Within r2SCAN, CdInBiTe (space group R3m) (on the lattice of CdInSbTe) is found to have a mean distance to the nearest neighbour of 2.838 Å and a mean distance from the Bi site to its 4 nearest neighbours of 2.845 Å. B19 TiAu martensite (biaxially strained by -3% in the (100) plane, cell otherwise fixed) was studied in r2SCAN, where its mean distance to the nearest neighbour equals 2.779 Å, its shortest distance from Ti to its first shell of neighbours equals 2.779 Å and its longest distance from Ti to its first shell of neighbours equals 2.875 Å. PbGeO$_{4}$ (space group I$\bar{4}$m2) (lattice fixed to that of SnGeO$_{4}$) was studied in r2SCAN, where its mean distance to the nearest neighbour equals 1.887 Å and its mean distance from the Pb site to its 6 nearest neighbours equals 2.076 Å. Within r2SCAN, Ti4N3 (space group Cmmm) (-2.25% uniaxial strain along [010], other dimensions held) is found to have a mean distance to the nearest neighbour of 2.048 Å, a shortest distance from Ti to its first shell of neighbours of 2.038 Å and a longest distance from Ti to its first shell of neighbours of 2.113 Å. Within r2SCAN, LiZrRhSn (space group F$\bar{4}$3m) (biaxially strained by -2.25% in the (001) plane, cell otherwise fixed) is found to have a mean distance to the nearest neighbour of 2.748 Å, a shortest distance from Sn to its first shell of neighbours of 2.748 Å and a longest distance from Sn to its first shell of neighbours of 2.748 Å. wurtzite AlN (space group P63mc) (+3% shear strain between [1-100] and [11-20]) was studied in r2SCAN, where its mean distance to the nearest neighbour equals 1.881 Å, its shortest distance from Al to its first shell of neighbours equals 1.881 Å and its longest distance from Al to its first shell of neighbours equals 1.899 Å. Al$_{3}$As$_{2}$Bi (space group Imm2) (lattice fixed to that of Al$_{3}$As$_{2}$Sb) was studied in PBEsol, where its mean distance to the nearest neighbour equals 2.479 Å and its mean distance from the Bi site to its 4 nearest neighbours equals 2.679 Å. MgLaCu$_{2}$Ge$_{2}$ (space group P$\bar{3}$m1) (lattice fixed to that of MgLaPd$_{2}$Ge$_{2}$) was studied in r2SCAN, where its mean distance to the nearest neighbour equals 2.691 Å and its mean distance from the Cu site to its 7 nearest neighbours equals 2.686 Å. Within r2SCAN, Sc2S2O6ClF (space group Pm) (on the lattice of Sc2Se2O6ClF) is found to have a mean distance to the nearest neighbour of 1.722 Å and a mean distance from the S site to its 3 nearest neighbours of 1.551 Å. Within r2SCAN, Hf$_{2}$Ti$_{2}$O (space group P4/mmm) (ε = +2% along [110], all other strain components zero) is found to have a mean distance to the nearest neighbour of 2.336 Å, a shortest distance from Ti to its first shell of neighbours of 2.150 Å and a longest distance from Ti to its first shell of neighbours of 2.150 Å. Within r2SCAN, Mg$_{3}$ZnS$_{4}$ (space group R$\bar{3}$m) (lattice fixed to that of Mg$_{3}$ZnSe$_{4}$) is found to have a mean distance to the nearest neighbour of 2.709 Å and a mean distance from the S site to its 6 nearest neighbours of 2.718 Å. Li$_{2}$HgSiSe$_{2}$Te$_{2}$ (space group Fmm2) (+3.6% [010]/[100] shear strain) was studied in HSE06, where its mean distance to the nearest neighbour equals 2.464 Å, its shortest distance from Hg to its first shell of neighbours equals 2.785 Å and its longest distance from Hg to its first shell of neighbours equals 2.820 Å. SrGaAlTe$_{4}$ (space group P4/nbm) (lattice fixed to that of BaGaAlTe$_{4}$) was studied in r2SCAN, where its mean distance to the nearest neighbour equals 2.784 Å and its mean distance from the Sr site to its 8 nearest neighbours equals 3.620 Å. Cu3Al (space group I4/mmm) (on the lattice of Co3Al) was studied in PBEsol, where its mean distance to the nearest neighbour equals 2.424 Å and its mean distance from the Cu site to its 8 nearest neighbours equals 2.424 Å. Within r2SCAN, TaCuNi (space group P63/mmc) (on the lattice of TaIrNi) is found to have a mean distance to the nearest neighbour of 2.528 Å and a mean distance from the Cu site to its 14 nearest neighbours of 2.778 Å. Within r2SCAN, cubic perovskite calcium ferrate(IV) (lattice fixed to that of SrFeO$_{3}$) is found to have a mean distance to the nearest neighbour of 2.072 Å and a mean distance from the Ca site to its 12 nearest neighbours of 2.706 Å. WMoIrCo (space group Pmmm) (biaxially strained by +2.4% in the (001) plane, cell otherwise fixed) was studied in r2SCAN, where its mean distance to the nearest neighbour equals 2.731 Å, its shortest distance from Co to its first shell of neighbours equals 2.731 Å and its longest distance from Co to its first shell of neighbours equals 2.752 Å. AcSCl (space group F$\bar{4}$3m) (biaxially strained by +1% in the (111) plane, cell otherwise fixed) was studied in r2SCAN, where its mean distance to the nearest neighbour equals 3.064 Å, its shortest distance from Cl to its first shell of neighbours equals 3.068 Å and its longest distance from Cl to its first shell of neighbours equals 3.080 Å. sellaite (magnesium fluoride) (+4.5% [001]/[110] shear strain) was studied in PBEsol, where its mean distance to the nearest neighbour equals 1.979 Å, its shortest distance from F to its first shell of neighbours equals 1.975 Å and its longest distance from F to its first shell of neighbours equals 2.020 Å. Ta$_{3}$VC$_{2}$ (space group Pm) (lattice fixed to that of Ta$_{3}$NbC$_{2}$) was studied in r2SCAN, where its mean distance to the nearest neighbour equals 2.153 Å and its mean distance from the V site to its 3 nearest neighbours equals 2.110 Å. Within r2SCAN, CdZnO2 (space group P-4m2) (on the lattice of MgZnO2) is found to have a mean distance to the nearest neighbour of 1.927 Å and a mean distance from the Cd site to its 4 nearest neighbours of 2.079 Å. scandium disilicide (space group P6/mmm) (lattice fixed to that of YSi$_{2}$) was studied in PBEsol, where its mean distance to the nearest neighbour equals 2.584 Å and its mean distance from the Sc site to its 12 nearest neighbours equals 3.051 Å. Within r2SCAN, LaZn2P2 (space group I4/mmm) (on the lattice of LaCu2P2) is found to have a mean distance to the nearest neighbour of 2.545 Å and a mean distance from the Zn site to its 4 nearest neighbours of 2.409 Å. Within r2SCAN, C15 NbCr2 (space group Fd-3m) (+2.4% uniaxial strain along [110], other dimensions held) is found to have a mean distance to the nearest neighbour of 2.590 Å, a shortest distance from Cr to its first shell of neighbours of 2.444 Å and a longest distance from Cr to its first shell of neighbours of 2.503 Å. MgIn$_{2}$GeN$_{4}$ (space group I$\bar{4}$2m) (biaxially strained by -1.5% in the (100) plane, cell otherwise fixed) was studied in HSE06, where its mean distance to the nearest neighbour equals 1.954 Å, its shortest distance from Ge to its first shell of neighbours equals 1.860 Å and its longest distance from Ge to its first shell of neighbours equals 1.860 Å. γ-silicon nitride (space group Fd$\bar{3}$m) (ε = +4.5% along [111], all other strain components zero) was studied in r2SCAN, where its mean distance to the nearest neighbour equals 1.828 Å, its shortest distance from N to its first shell of neighbours equals 1.785 Å and its longest distance from N to its first shell of neighbours equals 1.908 Å. Mo (space group Im-3m) (+3% uniaxial strain along [001], other dimensions held) was studied in r2SCAN, where its mean distance to the nearest neighbour equals 2.756 Å, its shortest distance from Mo to its first shell of neighbours equals 2.756 Å and its longest distance from Mo to its first shell of neighbours equals 2.756 Å. Within r2SCAN, MgAg$_{4}$Zn$_{2}$Ga (space group P4/mmm) (lattice fixed to that of MgPd$_{4}$Zn$_{2}$Ga) is found to have a mean distance to the nearest neighbour of 2.669 Å and a mean distance from the Ag site to its 12 nearest neighbours of 2.749 Å. HfAgGa (space group P-6m2) (on the lattice of HfAgSi) was studied in r2SCAN, where its mean distance to the nearest neighbour equals 2.651 Å and its mean distance from the Ga site to its 3 nearest neighbours equals 2.500 Å. Within r2SCAN, perovskite potassium zinc fluoride (space group Pm$\bar{3}$m) (biaxially strained by +3% in the (001) plane, cell otherwise fixed) is found to have a mean distance to the nearest neighbour of 2.226 Å, a shortest distance from Zn to its first shell of neighbours of 2.025 Å and a longest distance from Zn to its first shell of neighbours of 2.086 Å. ilmenite-type zinc metastannate (biaxially strained by +3% in the (0001) plane, cell otherwise fixed) was studied in r2SCAN, where its mean distance to the nearest neighbour equals 2.065 Å, its shortest distance from Sn to its first shell of neighbours equals 2.079 Å and its longest distance from Sn to its first shell of neighbours equals 2.137 Å. calcium pyrovanadate (space group P$\bar{1}$) (biaxially strained by +2% in the (001) plane, cell otherwise fixed) was studied in r2SCAN, where its mean distance to the nearest neighbour equals 1.834 Å, its shortest distance from O to its first shell of neighbours equals 1.662 Å and its longest distance from O to its first shell of neighbours equals 1.861 Å.